Calculated properties

Formula & Space group & Method & Formation energy [eV atom⁻¹] & experiment \\
\hline
RuAl & I4$_{1}$/amd & PET-OMat-S (machine-learned potential) & -0.34 & RuAl (Pm-3m): formation enthalpy -120 kJ/mol \\
Pt$_{5}$Au & Cmmm & MACE-MPA-0 (machine-learned potential) & 0.05 & - \\
Mg$_{2}$TaAlB$_{8}$ & P6/mmm & rev-vdW-DF2 & -0.28 & - \\
NbVS$_{3}$Te & P3m1 & rVV10 & -0.89 & - \\